S_Ru at the Σ5 (210)[001] STGB of CsCl-type RuAl, solute concentration at the boundary of 1 atom/1.19 nm² / RPBE (remark: not checked against measurements) / energy of the solute at its most stable segregation site minus that on a substitutional site in bulk RuAl: -1.90 eV